Relaxed structures from a DFT study of these cases:
- H2 adsorbed on hydroxylated monoclinic ZrO2(-111), with 4.5 bridging OH per nm², carrying the product of O-H* + Ru(cymene)(chd) → O-Ru(cymene)(chd·H)*
- the reaction Ru(cymene)(chd·H)* + H2 → Ru(chd·H)(H2)* + cymene (with the co-reactant's H-H bond parted) on hydroxylated monoclinic ZrO2(-111), with 4.5 bridging OH per nm², carrying the product of O-H* + Ru(cymene)(chd) → O-Ru(cymene)(chd·H)*
- the reaction Ru(cymene)(chd·H)* + H2 → RuH(cymene)* + chd·H2 on hydroxylated monoclinic ZrO2(-111), with 4.5 bridging OH per nm², carrying the product of O-H* + Ru(cymene)(chd) → O-Ru(cymene)(chd·H)*
- the reaction Ru(cymene)(chd·H)* + H2 → RuH(cymene)(chd·H)* + H* (with that H on an atom that held the fragment) on hydroxylated monoclinic ZrO2(-111), with 4.5 bridging OH per nm², carrying the product of O-H* + Ru(cymene)(chd) → O-Ru(cymene)(chd·H)*

They can include metastable forms and reference structures, such as a clean host or a free molecule. Learned potentials proposed many of the starting structures, and made any amorphous part.

A slab (C16H36O78RuZr36), relaxed in r2SCAN+rVV10 with the first 45 atoms held:
167
Lattice="11.9703 0 0 -4.9808 11.1149 0 0 0 30" pbc="T T F"
H 0.136 2.003 6.001
H 6.455 5.707 6.001
H 0.808 9.414 6
H 7.439 2.71 6.131
H 1.79 6.416 6.131
H -3.862 10.115 6.135
O -0.314 2.757 6.399
O 6.005 6.461 6.4
O 0.357 10.167 6.4
O 7.946 3.331 6.665
O 2.297 7.037 6.664
O -3.355 10.739 6.665
O 10.665 0.424 7.316
O 5.014 4.129 7.315
O -0.636 7.834 7.316
O 4.15 0.677 7.63
O 8.146 0.699 7.563
Zr 9.684 2.355 7.648
O -1.501 4.382 7.631
O 2.496 4.404 7.561
Zr 4.033 6.059 7.648
O -3.154 8.109 7.562
O 4.819 8.087 7.63
Zr -1.617 9.764 7.648
Zr 3.741 2.632 8.046
Zr -1.91 6.337 8.046
Zr 4.411 10.042 8.046
Zr 6.226 0.108 8.101
Zr 0.575 3.813 8.1
Zr 6.894 7.518 8.101
O 1.75 2.014 8.175
O 8.07 5.719 8.178
O 2.42 9.424 8.178
Zr 0.501 0.4 8.405
Zr 6.821 4.106 8.405
Zr 1.17 7.811 8.405
O 5.89 2.14 8.743
O 0.24 5.845 8.743
O 6.559 9.55 8.743
O -0.659 2.231 9.026
O 5.661 5.936 9.027
O 0.01 9.641 9.027
O 8.57 3.07 9.241
O 2.919 6.775 9.241
O -2.731 10.48 9.24
O 3.788 3.008 10.004
O -1.849 6.73 9.977
O 4.452 10.407 9.99
O 6.681 0.191 10.319
O 1.029 3.861 10.316
O 7.342 7.596 10.293
O 0.253 0.327 10.541
O 6.564 4.01 10.541
O 0.916 7.731 10.536
Zr -0.08 5.727 10.85
Zr 6.219 9.437 10.846
Zr 5.543 2.035 10.858
O 4.247 0.469 11.055
O -1.396 4.171 11.054
Zr 6.056 6.024 11.116
O 4.918 7.872 11.097
Zr 0.409 9.734 11.134
Zr -0.274 2.33 11.174
Zr 8.625 3.549 11.253
Zr 2.954 7.215 11.29
Zr -2.688 10.962 11.278
O 9.725 1.734 11.384
O 4.103 5.421 11.419
O -1.542 9.159 11.435
Zr 8.425 0.164 11.594
Zr 2.76 3.876 11.633
Zr -2.868 7.586 11.556
O 1.793 1.862 11.94
O 8.131 5.58 11.86
O 2.47 9.248 11.911
O 1.647 5.676 12.034
O 7.296 1.99 12.131
O -4 9.406 12.055
O -1.08 6.668 12.424
O 5.244 10.409 12.42
O 4.555 2.919 12.479
O 6.125 6.439 13.123
O -0.242 2.727 13.206
O 0.496 10.258 13.15
O 8.973 3.646 13.399
O 3.257 7.3 13.518
O -2.382 11.036 13.495
O 8.098 0.016 13.706
O -3.156 7.478 13.652
O 2.457 3.756 13.772
Zr 7.856 5.475 14.013
Zr 1.504 1.773 14.082
Zr 2.226 9.158 14.059
Zr 7.782 2.082 14.346
Zr 4.58 3.294 14.421
O 6.595 3.896 14.372
Zr -1.083 7.002 14.371
O 0.899 7.616 14.41
O 6.384 8.841 14.393
Zr -3.59 9.421 14.395
Zr 5.242 10.646 14.381
O 0.296 0.137 14.622
O 0.023 5.16 14.613
Zr 2.033 5.754 14.646
Zr 5.082 7.247 14.609
Zr -0.554 10.99 14.66
O 5.836 1.508 14.793
O 9.818 1.497 14.811
Zr -1.367 3.57 14.769
O 4.23 5.286 14.937
O -1.498 9.081 14.999
O -2.371 5.508 15.11
O 3.33 1.713 15.151
O 4.002 9.107 15.174
O 6.797 6.436 15.689
O 1.096 10.053 15.74
O 0.35 2.641 15.784
O 8.709 3.162 16.053
H 7.324 7.185 16.063
H 0.081 1.873 16.301
H 0.823 9.309 16.29
H 8.283 3.946 16.418
O -3.836 8.783 16.351
O 2.071 6.027 16.522
H 0.451 7.581 16.8
H -3 8.693 16.817
H 4.995 5.197 16.907
H 3.524 0.314 17.045
H 0.083 4.941 17.01
H -1.799 6.541 17.077
H -1.289 10.708 17.169
H 5.024 7.635 17.355
H 3.762 3.002 17.534
H 6.252 3.253 17.556
C -0.052 7.663 17.772
H -0.556 8.636 17.819
C 4.701 5.537 17.891
C -1.075 6.537 17.898
H 5.767 1.617 17.991
C -0.373 5.183 17.972
C 4.678 6.941 18.113
H -1.102 4.395 18.2
C 5.731 2.661 18.312
C 4.282 3.126 18.495
Ru 2.596 6.168 18.522
H 4.089 9.495 18.682
C 4.238 4.603 18.825
H -1.65 6.693 18.819
C 0.966 7.571 18.889
C 0.674 5.206 19.065
H 3.595 1.215 19.223
H 6.288 2.755 19.248
C 4.236 7.469 19.343
H 1.29 8.513 19.326
C 3.56 2.263 19.522
H 2.512 2.55 19.622
H 0.794 4.29 19.638
C 4.256 8.94 19.605
C 0.914 6.431 19.746
C 3.705 5.147 20.037
H 5.229 9.235 20.008
C 3.784 6.542 20.316
H 3.494 9.225 20.33
H 4.037 2.337 20.503
H 3.266 4.496 20.782
H 1.168 6.476 20.8
H 3.389 6.917 21.254

A slab (C16H34O78RuZr36), relaxed in r2SCAN+rVV10 with the first 45 atoms held:
165
Lattice="11.9703 0 0 -4.9808 11.1149 0 0 0 30" pbc="T T F"
H 0.136 2.003 6.001
H 6.455 5.707 6.001
H 0.808 9.414 6
H 7.439 2.71 6.131
H 1.79 6.416 6.131
H -3.862 10.115 6.135
O -0.314 2.757 6.399
O 6.005 6.461 6.4
O 0.357 10.167 6.4
O 7.946 3.331 6.665
O 2.297 7.037 6.664
O -3.355 10.739 6.665
O 10.665 0.424 7.316
O 5.014 4.129 7.315
O -0.636 7.834 7.316
O 4.15 0.677 7.63
O 8.146 0.699 7.563
Zr 9.684 2.355 7.648
O -1.501 4.382 7.631
O 2.496 4.404 7.561
Zr 4.033 6.059 7.648
O -3.154 8.109 7.562
O 4.819 8.087 7.63
Zr -1.617 9.764 7.648
Zr 3.741 2.632 8.046
Zr -1.91 6.337 8.046
Zr 4.411 10.042 8.046
Zr 6.226 0.108 8.101
Zr 0.575 3.813 8.1
Zr 6.894 7.518 8.101
O 1.75 2.014 8.175
O 8.07 5.719 8.178
O 2.42 9.424 8.178
Zr 0.501 0.4 8.405
Zr 6.821 4.106 8.405
Zr 1.17 7.811 8.405
O 5.89 2.14 8.743
O 0.24 5.845 8.743
O 6.559 9.55 8.743
O -0.659 2.231 9.026
O 5.661 5.936 9.027
O 0.01 9.641 9.027
O 8.57 3.07 9.241
O 2.919 6.775 9.241
O -2.731 10.48 9.24
O 3.788 3.011 10.008
O -1.847 6.732 9.977
O 4.451 10.408 9.988
O 6.68 0.192 10.319
O 1.032 3.863 10.319
O 7.342 7.595 10.291
O 0.254 0.329 10.542
O 6.564 4.011 10.541
O 0.917 7.729 10.537
Zr 6.219 9.436 10.844
Zr 5.538 2.038 10.864
Zr -0.078 5.726 10.852
O -1.396 4.172 11.048
O 4.245 0.469 11.052
Zr 6.057 6.024 11.114
O 4.918 7.872 11.096
Zr 0.41 9.733 11.128
Zr -0.272 2.333 11.173
Zr 8.625 3.55 11.252
Zr 2.954 7.214 11.29
Zr -2.689 10.962 11.278
O 9.726 1.736 11.385
O 4.104 5.421 11.421
O -1.54 9.157 11.436
Zr 8.424 0.167 11.591
Zr 2.764 3.875 11.644
Zr -2.867 7.586 11.555
O 1.793 1.865 11.942
O 8.132 5.581 11.857
O 2.472 9.248 11.909
O 1.647 5.675 12.042
O 7.296 1.994 12.128
O -4.002 9.403 12.051
O -1.082 6.659 12.429
O 5.243 10.41 12.415
O 4.554 2.918 12.495
O 6.124 6.438 13.12
O 0.504 10.267 13.139
O -0.239 2.742 13.205
O 8.977 3.648 13.398
O 3.258 7.301 13.52
O -2.388 11.029 13.48
O 8.097 0.021 13.701
O -3.153 7.483 13.652
O 2.463 3.757 13.792
Zr 7.858 5.475 14.009
Zr 1.509 1.77 14.083
Zr 2.225 9.164 14.055
Zr 7.78 2.086 14.343
Zr 4.579 3.294 14.45
O 6.593 3.897 14.367
Zr -1.085 7.007 14.374
O 0.893 7.626 14.386
O 6.379 8.843 14.396
Zr -3.594 9.423 14.394
Zr 5.241 10.652 14.374
O 0.293 0.139 14.612
Zr 5.083 7.24 14.604
Zr -0.555 10.991 14.639
O 0.029 5.172 14.65
Zr 2.038 5.769 14.654
O 5.843 1.504 14.794
O 9.818 1.502 14.812
Zr -1.363 3.572 14.767
O 4.237 5.291 14.96
O -1.505 9.1 15.006
O 3.33 1.681 15.147
O -2.37 5.511 15.104
O 3.995 9.124 15.164
O 6.814 6.437 15.677
O 0.352 2.635 15.778
O 1.061 10.035 15.752
O 8.7 3.167 16.054
H 7.335 7.189 16.055
H 0.759 9.262 16.245
H 0.087 1.871 16.303
O -3.843 8.782 16.348
H 8.264 3.948 16.414
O 2.099 6.118 16.517
H 0.221 7.381 16.749
H -3.009 8.705 16.819
H 5.141 5.492 17.047
H 4.86 7.982 17.025
H 5.443 3.353 17.145
H 0.292 4.751 17.147
H -1.828 6.03 17.211
H 3.654 3.298 17.3
C -0.265 7.455 17.732
H -0.907 8.344 17.724
C 4.603 3.054 17.786
H 4.664 1.971 17.893
C 4.798 5.981 17.946
C 4.616 7.397 17.905
H 3.735 9.928 17.936
C -1.083 6.192 17.993
C -0.157 4.984 18.114
H -0.73 4.101 18.424
Ru 2.625 6.475 18.491
C 0.795 7.614 18.804
H -1.624 6.324 18.938
C 3.979 9.604 18.949
C 4.119 8.117 19
C 4.705 3.741 19.145
C 4.464 5.225 19.069
H 6.868 3.883 19.167
C 0.91 5.256 19.154
H 0.975 8.626 19.16
H 4.919 10.079 19.243
H 3.2 9.953 19.626
C 0.955 6.55 19.744
H 3.927 3.321 19.794
C 6.07 3.474 19.791
H 1.206 4.415 19.778
H 6.24 2.401 19.898
C 3.851 5.934 20.149
C 3.727 7.354 20.133
H 6.141 3.936 20.778
H 1.222 6.717 20.782
H 3.493 5.382 21.013
H 3.265 7.859 20.975

A slab (C16H34O78RuZr36), relaxed in r2SCAN+rVV10 with the first 45 atoms held:
165
Lattice="11.9703 0 0 -4.9808 11.1149 0 0 0 30" pbc="T T F"
H 0.136 2.003 6.001
H 6.455 5.707 6.001
H 0.808 9.414 6
H 7.439 2.71 6.131
H 1.79 6.416 6.131
H -3.862 10.115 6.135
O -0.314 2.757 6.399
O 6.005 6.461 6.4
O 0.357 10.167 6.4
O 7.946 3.331 6.665
O 2.297 7.037 6.664
O -3.355 10.739 6.665
O 10.665 0.424 7.316
O 5.014 4.129 7.315
O -0.636 7.834 7.316
O 4.15 0.677 7.63
O 8.146 0.699 7.563
Zr 9.684 2.355 7.648
O -1.501 4.382 7.631
O 2.496 4.404 7.561
Zr 4.033 6.059 7.648
O -3.154 8.109 7.562
O 4.819 8.087 7.63
Zr -1.617 9.764 7.648
Zr 3.741 2.632 8.046
Zr -1.91 6.337 8.046
Zr 4.411 10.042 8.046
Zr 6.226 0.108 8.101
Zr 0.575 3.813 8.1
Zr 6.894 7.518 8.101
O 1.75 2.014 8.175
O 8.07 5.719 8.178
O 2.42 9.424 8.178
Zr 0.501 0.4 8.405
Zr 6.821 4.106 8.405
Zr 1.17 7.811 8.405
O 5.89 2.14 8.743
O 0.24 5.845 8.743
O 6.559 9.55 8.743
O -0.659 2.231 9.026
O 5.661 5.936 9.027
O 0.01 9.641 9.027
O 8.57 3.07 9.241
O 2.919 6.775 9.241
O -2.731 10.48 9.24
O 3.788 3.011 10.008
O -1.847 6.731 9.977
O 4.451 10.408 9.988
O 6.68 0.192 10.319
O 1.032 3.863 10.318
O 7.342 7.594 10.291
O 0.254 0.329 10.542
O 6.564 4.011 10.541
O 0.917 7.729 10.537
Zr 6.219 9.436 10.845
Zr 5.538 2.038 10.863
Zr -0.078 5.725 10.851
O -1.397 4.172 11.049
O 4.245 0.469 11.053
Zr 6.057 6.024 11.114
O 4.917 7.872 11.096
Zr 0.41 9.733 11.128
Zr -0.272 2.333 11.173
Zr 8.625 3.55 11.252
Zr 2.954 7.214 11.29
Zr -2.689 10.962 11.278
O 9.726 1.736 11.385
O 4.104 5.421 11.421
O -1.54 9.157 11.436
Zr 8.424 0.167 11.591
Zr 2.764 3.875 11.644
Zr -2.867 7.586 11.555
O 1.793 1.865 11.942
O 8.132 5.581 11.857
O 2.472 9.248 11.909
O 1.647 5.674 12.041
O 7.296 1.993 12.128
O -4.003 9.403 12.052
O -1.082 6.659 12.429
O 5.243 10.409 12.416
O 4.555 2.919 12.495
O 6.124 6.439 13.12
O 0.504 10.267 13.139
O -0.239 2.742 13.205
O 8.976 3.647 13.398
O 3.259 7.301 13.52
O -2.389 11.029 13.479
O 8.098 0.022 13.702
O -3.153 7.483 13.652
O 2.463 3.757 13.791
Zr 7.858 5.474 14.009
Zr 1.509 1.769 14.083
Zr 2.225 9.163 14.055
Zr 7.78 2.086 14.344
Zr 4.578 3.294 14.449
O 6.592 3.897 14.367
Zr -1.084 7.006 14.375
O 0.894 7.625 14.387
O 6.378 8.843 14.398
Zr -3.595 9.422 14.394
Zr 5.24 10.652 14.375
O 0.294 0.139 14.612
Zr 5.083 7.24 14.604
Zr -0.555 10.99 14.639
O 0.029 5.171 14.651
Zr 2.038 5.769 14.653
O 5.842 1.505 14.794
O 9.818 1.502 14.815
Zr -1.363 3.572 14.767
O 4.237 5.291 14.96
O -1.504 9.099 15.007
O 3.329 1.681 15.146
O -2.37 5.51 15.104
O 3.995 9.123 15.166
O 6.815 6.436 15.676
O 0.352 2.635 15.778
O 1.062 10.037 15.751
O 8.698 3.167 16.054
H 7.336 7.189 16.054
H 0.763 9.265 16.248
H 0.087 1.871 16.303
O -3.843 8.781 16.348
H 8.261 3.948 16.413
O 2.099 6.116 16.516
H 0.233 7.387 16.743
H -3.008 8.705 16.82
H 4.885 7.967 17.031
H 5.422 3.323 17.147
H 0.286 4.756 17.145
H 5.154 5.475 17.053
H -1.824 6.049 17.205
H 3.633 3.288 17.308
C -0.254 7.466 17.726
H -0.89 8.359 17.716
C 4.581 3.036 17.792
H 4.631 1.952 17.902
C 4.806 5.965 17.95
C 4.63 7.383 17.909
H 3.807 9.928 17.935
C -1.08 6.209 17.987
C -0.162 4.995 18.112
H -0.741 4.117 18.424
Ru 2.627 6.47 18.488
C 0.805 7.62 18.8
H -1.622 6.346 18.931
C 4.131 8.103 19.001
C 4.001 9.591 18.955
C 4.696 3.726 19.149
C 4.461 5.211 19.07
H 6.86 3.851 19.153
C 0.906 5.261 19.152
H 0.992 8.632 19.154
H 4.927 10.061 19.302
H 3.191 9.937 19.598
C 0.959 6.556 19.74
H 3.921 3.312 19.804
C 6.063 3.453 19.787
H 1.198 4.419 19.776
H 6.226 2.38 19.901
C 3.846 5.923 20.147
C 3.729 7.343 20.132
H 6.147 3.922 20.769
H 1.228 6.722 20.778
H 3.48 5.371 21.008
H 3.267 7.852 20.972

A slab (C6H22O78RuZr36), relaxed in r2SCAN+rVV10 with the first 45 atoms held:
143
Lattice="11.9703 0 0 -4.9808 11.1149 0 0 0 30" pbc="T T F"
H 0.136 2.003 6.001
H 6.455 5.707 6.001
H 0.808 9.414 6
H 7.439 2.71 6.131
H 1.79 6.416 6.131
H -3.862 10.115 6.135
O -0.314 2.757 6.399
O 6.005 6.461 6.4
O 0.357 10.167 6.4
O 7.946 3.331 6.665
O 2.297 7.037 6.664
O -3.355 10.739 6.665
O 10.665 0.424 7.316
O 5.014 4.129 7.315
O -0.636 7.834 7.316
O 4.15 0.677 7.63
O 8.146 0.699 7.563
Zr 9.684 2.355 7.648
O -1.501 4.382 7.631
O 2.496 4.404 7.561
Zr 4.033 6.059 7.648
O -3.154 8.109 7.562
O 4.819 8.087 7.63
Zr -1.617 9.764 7.648
Zr 3.741 2.632 8.046
Zr -1.91 6.337 8.046
Zr 4.411 10.042 8.046
Zr 6.226 0.108 8.101
Zr 0.575 3.813 8.1
Zr 6.894 7.518 8.101
O 1.75 2.014 8.175
O 8.07 5.719 8.178
O 2.42 9.424 8.178
Zr 0.501 0.4 8.405
Zr 6.821 4.106 8.405
Zr 1.17 7.811 8.405
O 5.89 2.14 8.743
O 0.24 5.845 8.743
O 6.559 9.55 8.743
O -0.659 2.231 9.026
O 5.661 5.936 9.027
O 0.01 9.641 9.027
O 8.57 3.07 9.241
O 2.919 6.775 9.241
O -2.731 10.48 9.24
O 3.795 2.996 10.002
O -1.835 6.752 9.972
O 4.453 10.427 9.988
O 6.677 0.201 10.316
O 1.038 3.89 10.328
O 7.347 7.597 10.295
O 0.251 0.333 10.538
O 6.559 4.008 10.546
O 0.912 7.723 10.539
Zr 6.223 9.451 10.843
Zr 5.553 2.026 10.861
Zr -0.095 5.738 10.852
O 4.239 0.464 11.045
O -1.406 4.169 10.992
O 4.93 7.88 11.034
Zr 6.046 6.03 11.143
Zr -0.287 2.34 11.17
Zr 0.413 9.73 11.152
Zr 8.621 3.555 11.254
Zr 2.975 7.278 11.262
Zr -2.688 10.96 11.28
O 9.732 1.744 11.414
O 4.088 5.428 11.41
Zr -2.882 7.577 11.549
O -1.532 9.143 11.48
Zr 8.413 0.154 11.609
Zr 2.78 3.86 11.598
O 1.773 1.86 11.935
O 8.113 5.589 11.856
O 2.464 9.287 11.887
O 7.297 1.99 12.139
O 1.664 5.697 12.095
O -4.003 9.413 12.053
O -1.183 6.535 12.42
O 5.237 10.403 12.421
O 4.552 2.909 12.486
O 0.529 10.361 13.141
O -0.221 2.847 13.202
O 6.091 6.401 13.166
O 8.971 3.671 13.397
O 3.41 7.399 13.381
O -2.39 11.052 13.493
O 8.109 0.013 13.729
O 2.452 3.777 13.715
O -3.164 7.499 13.657
O 0.808 7.66 13.833
Zr 7.856 5.488 14.014
Zr 1.502 1.799 14.076
Zr 2.205 9.118 14.117
Zr 7.775 2.103 14.344
Zr 2.053 5.848 14.272
Zr -1.089 7.063 14.344
Zr 4.565 3.325 14.432
O 6.574 3.916 14.361
O 6.356 8.857 14.407
Zr -3.608 9.439 14.388
Zr 5.239 10.687 14.38
O 0.283 0.175 14.579
Zr -0.55 11.026 14.625
Zr 5.064 7.263 14.711
O 5.829 1.547 14.816
O 9.834 1.552 14.785
Zr -1.357 3.61 14.773
O 0.153 5.3 14.791
O 4.068 5.304 14.981
O -1.492 9.103 14.985
O 3.317 1.74 15.136
O -2.316 5.521 15.093
O 4.006 9.219 15.3
O 6.842 6.422 15.686
O 2.337 7.378 15.727
O 1.056 10.047 15.714
O 0.345 2.68 15.785
O 8.7 3.192 16.036
H 7.344 7.162 16.097
H 0.094 1.923 16.327
O -3.828 8.855 16.347
H 8.25 3.95 16.429
H 0.906 9.441 16.45
H 0.263 7.248 16.672
H -2.987 8.812 16.812
H 5.071 7.726 16.979
Ru 3.515 7.98 17.136
H 4.015 6.547 17.361
H 2.066 5.383 17.466
C -0.067 7.349 17.723
H -1.144 7.537 17.725
H -0.246 5.204 17.956
C 0.673 8.486 18.349
C 1.777 5.773 18.445
C 0.27 6.039 18.439
H 0.203 9.462 18.424
C 2.609 7.019 18.783
C 1.895 8.28 18.912
H 2.003 4.982 19.165
H -0.102 6.109 19.466
H 2.362 9.09 19.47
H 3.345 6.856 19.571

A slab (C16H34O78RuZr36), relaxed in r2SCAN+rVV10 with the first 45 atoms held:
165
Lattice="11.9703 0 0 -4.9808 11.1149 0 0 0 30" pbc="T T F"
H 0.136 2.003 6.001
H 6.455 5.707 6.001
H 0.808 9.414 6
H 7.439 2.71 6.131
H 1.79 6.416 6.131
H -3.862 10.115 6.135
O -0.314 2.757 6.399
O 6.005 6.461 6.4
O 0.357 10.167 6.4
O 7.946 3.331 6.665
O 2.297 7.037 6.664
O -3.355 10.739 6.665
O 10.665 0.424 7.316
O 5.014 4.129 7.315
O -0.636 7.834 7.316
O 4.15 0.677 7.63
O 8.146 0.699 7.563
Zr 9.684 2.355 7.648
O -1.501 4.382 7.631
O 2.496 4.404 7.561
Zr 4.033 6.059 7.648
O -3.154 8.109 7.562
O 4.819 8.087 7.63
Zr -1.617 9.764 7.648
Zr 3.741 2.632 8.046
Zr -1.91 6.337 8.046
Zr 4.411 10.042 8.046
Zr 6.226 0.108 8.101
Zr 0.575 3.813 8.1
Zr 6.894 7.518 8.101
O 1.75 2.014 8.175
O 8.07 5.719 8.178
O 2.42 9.424 8.178
Zr 0.501 0.4 8.405
Zr 6.821 4.106 8.405
Zr 1.17 7.811 8.405
O 5.89 2.14 8.743
O 0.24 5.845 8.743
O 6.559 9.55 8.743
O -0.659 2.231 9.026
O 5.661 5.936 9.027
O 0.01 9.641 9.027
O 8.57 3.07 9.241
O 2.919 6.775 9.241
O -2.731 10.48 9.24
O 3.788 3.011 10.008
O -1.847 6.732 9.977
O 4.452 10.408 9.988
O 6.68 0.192 10.319
O 1.032 3.863 10.318
O 7.342 7.594 10.291
O 0.254 0.329 10.542
O 6.564 4.011 10.541
O 0.917 7.729 10.537
Zr 6.219 9.436 10.845
Zr 5.538 2.038 10.864
Zr -0.078 5.725 10.851
O -1.397 4.172 11.049
O 4.245 0.469 11.052
Zr 6.057 6.024 11.114
O 4.918 7.872 11.096
Zr 0.41 9.733 11.128
Zr -0.273 2.333 11.173
Zr 8.625 3.55 11.252
Zr 2.954 7.214 11.291
Zr -2.689 10.962 11.278
O 9.726 1.736 11.385
O 4.104 5.421 11.421
O -1.54 9.157 11.436
Zr 8.424 0.167 11.591
Zr 2.764 3.875 11.644
Zr -2.867 7.586 11.555
O 1.793 1.866 11.942
O 8.131 5.581 11.857
O 2.472 9.248 11.909
O 1.647 5.675 12.041
O 7.296 1.993 12.128
O -4.002 9.403 12.051
O -1.082 6.659 12.428
O 5.243 10.41 12.416
O 4.554 2.918 12.495
O 6.124 6.439 13.121
O 0.505 10.268 13.138
O -0.239 2.743 13.205
O 8.976 3.647 13.398
O 3.258 7.301 13.52
O -2.388 11.029 13.479
O 8.098 0.022 13.702
O -3.153 7.483 13.652
O 2.463 3.757 13.792
Zr 7.858 5.474 14.009
Zr 1.509 1.77 14.083
Zr 2.225 9.164 14.055
Zr 7.78 2.086 14.344
Zr 4.578 3.294 14.449
O 6.592 3.898 14.366
Zr -1.084 7.007 14.374
O 0.894 7.626 14.386
O 6.379 8.843 14.398
Zr -3.595 9.423 14.393
Zr 5.241 10.653 14.374
O 0.294 0.139 14.612
O 0.03 5.171 14.649
Zr 5.083 7.24 14.605
Zr -0.555 10.99 14.639
Zr 2.038 5.77 14.654
O 5.842 1.505 14.794
O 9.818 1.502 14.814
Zr -1.363 3.572 14.767
O 4.237 5.291 14.961
O -1.504 9.099 15.006
O 3.329 1.681 15.146
O -2.37 5.51 15.103
O 3.995 9.124 15.165
O 6.814 6.437 15.677
O 0.353 2.635 15.778
O 1.063 10.037 15.751
O 8.698 3.166 16.053
H 7.335 7.189 16.055
H 0.763 9.266 16.249
H 0.087 1.871 16.303
O -3.841 8.781 16.348
H 8.26 3.947 16.414
O 2.096 6.121 16.517
H 0.225 7.399 16.751
H -3.005 8.703 16.817
H 4.865 7.974 17.036
H 5.437 3.337 17.15
H 0.281 4.765 17.137
H 5.148 5.485 17.055
H -1.831 6.056 17.203
H 3.648 3.292 17.3
C -0.262 7.471 17.735
H -0.899 8.363 17.732
C 4.594 3.044 17.789
H 4.649 1.96 17.897
C 4.616 7.388 17.914
H 3.741 9.922 17.948
C 4.798 5.972 17.953
C -1.087 6.21 17.987
C -0.169 4.995 18.105
H -0.748 4.116 18.41
Ru 2.62 6.471 18.493
C 0.797 7.617 18.81
H -1.63 6.341 18.932
C 4.116 8.106 19.009
C 3.979 9.593 18.961
C 4.696 3.73 19.148
C 4.458 5.214 19.072
C 0.898 5.255 19.147
H 6.86 3.864 19.174
H 0.982 8.626 19.172
H 4.917 10.067 19.263
H 3.196 9.941 19.635
C 0.95 6.546 19.744
H 3.916 3.312 19.796
C 6.058 3.459 19.798
H 1.189 4.409 19.767
H 6.225 2.386 19.907
C 3.72 7.343 20.14
C 3.84 5.922 20.151
H 6.13 3.922 20.784
H 1.216 6.706 20.784
H 3.478 5.368 21.012
H 3.257 7.847 20.981

A slab (C10H26O78RuZr36), relaxed in r2SCAN+rVV10 with the first 45 atoms held:
151
Lattice="11.9703 0 0 -4.9808 11.1149 0 0 0 30" pbc="T T F"
H 0.136 2.003 6.001
H 6.455 5.707 6.001
H 0.808 9.414 6
H 7.439 2.71 6.131
H 1.79 6.416 6.131
H -3.862 10.115 6.135
O -0.314 2.757 6.399
O 6.005 6.461 6.4
O 0.357 10.167 6.4
O 7.946 3.331 6.665
O 2.297 7.037 6.664
O -3.355 10.739 6.665
O 10.665 0.424 7.316
O 5.014 4.129 7.315
O -0.636 7.834 7.316
O 4.15 0.677 7.63
O 8.146 0.699 7.563
Zr 9.684 2.355 7.648
O -1.501 4.382 7.631
O 2.496 4.404 7.561
Zr 4.033 6.059 7.648
O -3.154 8.109 7.562
O 4.819 8.087 7.63
Zr -1.617 9.764 7.648
Zr 3.741 2.632 8.046
Zr -1.91 6.337 8.046
Zr 4.411 10.042 8.046
Zr 6.226 0.108 8.101
Zr 0.575 3.813 8.1
Zr 6.894 7.518 8.101
O 1.75 2.014 8.175
O 8.07 5.719 8.178
O 2.42 9.424 8.178
Zr 0.501 0.4 8.405
Zr 6.821 4.106 8.405
Zr 1.17 7.811 8.405
O 5.89 2.14 8.743
O 0.24 5.845 8.743
O 6.559 9.55 8.743
O -0.659 2.231 9.026
O 5.661 5.936 9.027
O 0.01 9.641 9.027
O 8.57 3.07 9.241
O 2.919 6.775 9.241
O -2.731 10.48 9.24
O 3.789 2.994 10.008
O -1.854 6.721 9.979
O 4.447 10.396 9.987
O 6.678 0.187 10.323
O 1.029 3.86 10.317
O 7.338 7.593 10.296
O 0.253 0.327 10.539
O 6.566 4.015 10.544
O 0.917 7.727 10.533
Zr 6.221 9.433 10.84
Zr 5.543 2.039 10.866
Zr -0.082 5.728 10.852
O 4.253 0.468 11.081
O -1.396 4.177 11.067
Zr 6.051 6.029 11.149
O 4.925 7.867 11.117
Zr 0.409 9.725 11.126
Zr -0.274 2.328 11.173
Zr 8.622 3.557 11.251
Zr 2.959 7.209 11.291
Zr -2.689 10.959 11.276
O 9.719 1.74 11.375
O 4.094 5.413 11.4
O -1.55 9.161 11.41
Zr 8.423 0.166 11.585
Zr 2.771 3.865 11.626
Zr -2.869 7.59 11.554
O 1.797 1.856 11.942
O 8.119 5.594 11.874
O 2.47 9.233 11.916
O 1.645 5.673 12.04
O 7.299 1.999 12.125
O -4.006 9.402 12.054
O -1.066 6.712 12.419
O 5.247 10.422 12.399
O 4.576 2.93 12.498
O -0.247 2.699 13.201
O 6.049 6.344 13.183
O 0.478 10.179 13.153
O 8.961 3.656 13.401
O 3.269 7.276 13.526
O -2.397 11.008 13.483
O 8.072 0.015 13.68
O -3.159 7.477 13.652
O 2.494 3.751 13.751
Zr 7.83 5.476 14.025
Zr 1.489 1.759 14.083
Zr 2.22 9.136 14.059
Zr 7.777 2.077 14.328
Zr 5.241 10.666 14.35
O 6.59 3.871 14.411
Zr -1.101 6.986 14.376
O 6.367 8.834 14.396
Zr -3.606 9.412 14.398
Zr 4.585 3.251 14.468
O -0.021 5.14 14.47
O 0.293 0.131 14.616
Zr 1.978 5.689 14.585
O 0.901 7.587 14.563
Zr -0.57 10.964 14.637
O 5.823 1.47 14.748
Zr 5.053 7.275 14.717
O 9.799 1.501 14.78
Zr -1.381 3.569 14.765
O -1.521 9.084 15.042
O 3.317 1.668 15.143
O -2.371 5.522 15.15
O 3.996 9.188 15.137
O 4.235 5.234 15.168
O 6.866 6.464 15.672
O 0.32 2.641 15.761
O 1.045 10.027 15.762
H 7.393 7.219 16.038
O 8.712 3.148 16.052
H 3.154 7.279 16.05
H 0.714 9.221 16.177
H 0.086 1.91 16.343
H 8.293 3.937 16.415
O 1.901 5.263 16.446
O -3.867 8.801 16.366
H -3.027 8.745 16.832
H 5.96 3.368 16.986
Ru 3.615 6.101 17.045
H 4.299 2.691 17.095
C 5.263 2.791 17.604
H 3.853 9.564 17.558
H 5.685 1.789 17.71
H 6.402 5.569 17.752
H 5.851 7.967 17.775
C 5.458 5.872 18.186
C 5.135 7.248 18.164
C 3.413 9.094 18.438
H 2.33 9.187 18.359
C 3.827 7.661 18.543
C 4.601 4.895 18.797
C 5.061 3.468 18.957
C 2.912 6.67 18.998
C 3.327 5.315 19.171
H 1.891 6.954 19.215
H 7.174 3.877 19.276
H 3.74 9.638 19.329
H 4.27 2.932 19.491
H 2.601 4.581 19.501
C 6.339 3.402 19.797
H 6.616 2.363 19.982
H 6.211 3.902 20.759
